DFT results

According to CCSD(T)//PBE0-D3(BJ), the gas-phase reaction Zr(OH)(OMe)3 → Zr(OMe)3 + OH (remark: not checked against measurements) has a bond dissociation enthalpy at 298 K of 516.6 kJ/mol. According to PBE0-D3(BJ), the gas-phase reaction TaF4(OEt) → TaF3(OEt) + F has a bond dissociation enthalpy at 298 K of 569.7 kJ/mol and a reaction entropy at 298 K and 1 bar of 138 J/(mol K). According to PBE0-D3(BJ), the gas-phase reaction MgCl(NHtBu) → MgCl + NHtBu (remark: not checked against measurements) has a bond dissociation enthalpy at 298 K of 302.3 kJ/mol and a reaction entropy at 298 K and 1 bar of 161 J/(mol K). At the ωB97M-V//PBE0-D3(BJ) level, the gas-phase reaction InMe2(CH2SiMe3) → InMe2 + CH2SiMe3 (remark: not checked against measurements) shows a bond dissociation enthalpy at 298 K of 276.0 kJ/mol, a Gibbs energy of reaction at 298 K and 1 bar of 220 kJ/mol, a Gibbs energy of reaction at 500 K and 1 bar of 179 kJ/mol and a Gibbs energy of reaction at 700 K and 1 bar of 138 kJ/mol. At the r²SCAN-D4//PBE0-D3(BJ) level, the gas-phase reaction PbCl2 → PbCl + Cl (remark: spin-orbit coupling is treated only roughly) shows a bond dissociation enthalpy at 298 K of 332.9 kJ/mol. At the PBE0-D3(BJ) level, the gas-phase reaction Sc(NH2)3 → Sc(NH2)2 + NH2 (remark: not checked against measurements) shows a bond dissociation enthalpy at 298 K of 412.5 kJ/mol and a reaction entropy at 298 K and 1 bar of 165 J/(mol K). At the r²SCAN-D4//PBE0-D3(BJ) level, the gas-phase reaction Nb(NtBu)(OiPr)3 → Nb(NtBu)(OiPr)2 + OiPr (remark: not checked against measurements) shows a bond dissociation enthalpy at 298 K of 439.7 kJ/mol. According to r²SCAN-D4//PBE0-D3(BJ), the gas-phase reaction TiEt(NMe2)3 → Ti(NMe2)3 + Et has a bond dissociation enthalpy at 298 K of 241.6 kJ/mol. According to PBE0-D3(BJ), the gas-phase reaction BaCl2 → BaCl + Cl (remark: not checked against measurements) has a bond dissociation enthalpy at 298 K of 480.3 kJ/mol and a reaction entropy at 298 K and 1 bar of 108 J/(mol K). At the ωB97M(2)//PBE0-D3(BJ) level, the gas-phase reaction Ti(NMe2)3(dmae) → Ti(NMe2)3 + dmae (dmae: 2-dimethylaminoethoxo) (remark: not checked against measurements) shows a bond dissociation enthalpy at 298 K of 458.2 kJ/mol. According to CCSD(T)//PBE0-D3(BJ), the gas-phase reaction FeCp(SiH3)(CO)2 → Fe(SiH3)(CO)2 + Cp (remark: not checked against measurements; a ground state's spin is unsure; a large T1 diagnostic) has a bond dissociation enthalpy at 298 K of 477.3 kJ/mol. According to ωB97M(2)//PBE0-D3(BJ), the gas-phase reaction Ru(iPrCp)2 → Ru(iPrCp) + iPrCp (remark: not checked against measurements; far from the other functionals) has a bond dissociation enthalpy at 298 K of 633.3 kJ/mol. According to PBE0-D3(BJ), the gas-phase reaction TaF4(NCO) → TaF4 + NCO (remark: not checked against measurements) has a bond dissociation enthalpy at 298 K of 435.4 kJ/mol and a reaction entropy at 298 K and 1 bar of 166 J/(mol K). At the CCSD(T)//PBE0-D3(BJ) level, the gas-phase reaction BCl3(PH3) → BCl3 + PH3 shows a bond dissociation enthalpy at 298 K of 21.6 kJ/mol. At the ωB97M-V//PBE0-D3(BJ) level, the gas-phase reaction Si(OH)3 → Si(OH)2 + OH (remark: not checked against measurements) shows a bond dissociation enthalpy at 298 K of 314.1 kJ/mol, a Gibbs energy of reaction at 298 K and 1 bar of 274 kJ/mol, a Gibbs energy of reaction at 500 K and 1 bar of 246 kJ/mol and a Gibbs energy of reaction at 700 K and 1 bar of 219 kJ/mol. According to r²SCAN-D4//PBE0-D3(BJ), the gas-phase reaction ZrCl3(NH2) → ZrCl3 + NH2 (remark: not checked against measurements) has a bond dissociation enthalpy at 298 K of 403.1 kJ/mol. According to r²SCAN-D4//PBE0-D3(BJ), the gas-phase reaction Zr(NCO)4 → Zr(NCO)3 + NCO (remark: not checked against measurements) has a bond dissociation enthalpy at 298 K of 490.0 kJ/mol. At the ωB97M(2)//PBE0-D3(BJ) level, the gas-phase reaction ScCp2(SMe) → ScCp2 + SMe (remark: not checked against measurements) shows a bond dissociation enthalpy at 298 K of 358.4 kJ/mol. According to CCSD(T)//PBE0-D3(BJ), the gas-phase reaction GeCl4(py) → GeCl4 + pyridine (py: pyridine) (remark: not checked against measurements) has a bond dissociation enthalpy at 298 K of 11.7 kJ/mol. According to CCSD(T)//PBE0-D3(BJ), the gas-phase reaction Al(OtBu)3 → Al(OtBu)2 + OtBu (remark: not checked against measurements) has a bond dissociation enthalpy at 298 K of 498.8 kJ/mol. According to ωB97M-V//PBE0-D3(BJ), the gas-phase reaction Ti(MeCp)Br3 → Ti(MeCp)Br2 + Br (remark: unsure, as CCSD(T) disagrees) has a bond dissociation enthalpy at 298 K of 256.6 kJ/mol, a Gibbs energy of reaction at 298 K and 1 bar of 211 kJ/mol, a Gibbs energy of reaction at 500 K and 1 bar of 181 kJ/mol and a Gibbs energy of reaction at 700 K and 1 bar of 150 kJ/mol. At the r²SCAN-D4//PBE0-D3(BJ) level, the gas-phase reaction Si(iBu)Cl3 → SiCl3 + iBu shows a bond dissociation enthalpy at 298 K of 344.6 kJ/mol. At the ωB97M(2)//PBE0-D3(BJ) level, the gas-phase reaction Ta(OH)3 → Ta(OH)2 + OH (remark: not checked against measurements; a ground state's spin is unsure) shows a bond dissociation enthalpy at 298 K of 520.1 kJ/mol. At the ωB97M(2)//PBE0-D3(BJ) level, the gas-phase reaction Y(OtBu)3 → Y(OtBu)2 + OtBu (remark: not checked against measurements) shows a bond dissociation enthalpy at 298 K of 461.5 kJ/mol. At the ωB97M-V//PBE0-D3(BJ) level, the gas-phase reaction GaMeCl2 → GaCl2 + Me (remark: not checked against measurements) shows a bond dissociation enthalpy at 298 K of 315.6 kJ/mol, a Gibbs energy of reaction at 298 K and 1 bar of 272 kJ/mol, a Gibbs energy of reaction at 500 K and 1 bar of 241 kJ/mol and a Gibbs energy of reaction at 700 K and 1 bar of 210 kJ/mol. According to CCSD(T)//PBE0-D3(BJ), the gas-phase reaction InCl3(NHMe2) → InCl3 + HNMe2 has a bond dissociation enthalpy at 298 K of 149.1 kJ/mol. At the ωB97M-V//PBE0-D3(BJ) in PySCF level, the gas-phase reaction AuCl(PMe3) → AuCl + PMe3 (remark: this method missed its lab check) shows a bond dissociation enthalpy at 298 K of 275.8 kJ/mol. According to r²SCAN-D4//PBE0-D3(BJ), the gas-phase reaction RhCp(CO)(CNMe) → RhCp(CNMe) + CO (CNMe: methyl isocyanide) (remark: not checked against measurements; a ground state's spin is unsure) has a bond dissociation enthalpy at 298 K of 258.6 kJ/mol. According to r²SCAN-D4//PBE0-D3(BJ), the gas-phase reaction InH2(SMe) → InH2 + SMe (remark: not checked against measurements) has a bond dissociation enthalpy at 298 K of 292.6 kJ/mol. At the CCSD(T)//PBE0-D3(BJ) level, the gas-phase reaction ZrCl4(OH2) → ZrCl4 + H2O (remark: not checked against measurements) shows a bond dissociation enthalpy at 298 K of 60.0 kJ/mol. At the ωB97M-V//PBE0-D3(BJ) level, the gas-phase reaction Ti(NEt2)4 → Ti(NEt2)3 + NEt2 (remark: not checked against measurements) shows a bond dissociation enthalpy at 298 K of 309.8 kJ/mol, a Gibbs energy of reaction at 298 K and 1 bar of 245 kJ/mol, a Gibbs energy of reaction at 500 K and 1 bar of 201 kJ/mol and a Gibbs energy of reaction at 700 K and 1 bar of 159 kJ/mol. According to CCSD(T)//PBE0-D3(BJ), the gas-phase reaction ScCp2(NiPr2) → ScCp2 + NiPr2 (remark: not checked against measurements) has a bond dissociation enthalpy at 298 K of 320.6 kJ/mol.